First-principles data

orthorhombic In2Mg5Sr(010) (space group Immm, No. 71), d_slab = 4.3 Å / TM / work function: 3.23 eV
SrRuP (space group P4/nmm), (100) surface, 4.0 Å film / HSE06 / work function: 3.67 eV